DFT results

## Cr6InSi in Pm-3, No. 200, under biaxial strain of +1% in the (001) plane
DFT-r2SCAN results
mass density: 7.462 g/cm3
mean NN distance: 2.132 Å
min. Si–1NN distance: 2.514 Å
maximum first-shell bond length around silicon: 2.543 Å
perpendicular strain ε_⊥ along the (001) normal: -0.617 %

## ZrCo5 in F-43m, No. 216
MACE-MPA-0 (machine-learned potential) results
heat of formation: -0.12 eV per atom